Ca3BAsO3 in P63/mmc | r²SCAN | mean atomic volume: 17.0 A^3/atom